SnCuCa (No. 44) (r2SCAN cell and atomic positions, with b > c > a) was studied in LAK + Boltzmann transport with a constant relaxation time (remark: the same calculation in r2SCAN missed its lab check on Hall coefficients for a constant mean free path; so anisotropic that a polycrystal's value can lie far from the mean), where its ordinary Hall coefficient for B ∥ a and ωcτ ≪ 1 at 295 K (RH < 0 for electrons) equals 6.91 ×10⁻¹⁰ m³/C, its low-field Hall coefficient R0 for H ∥ b at T = 295 K equals 13.0 ×10⁻¹⁰ m³/C, its RH (ordinary, B → 0, B ∥ c, T = 295 K, negative if electron-like) equals 5.71 ×10⁻¹⁰ m³/C and its orientationally averaged weak-field ordinary Hall coefficient at 295 K equals 8.54 ×10⁻¹⁰ m³/C.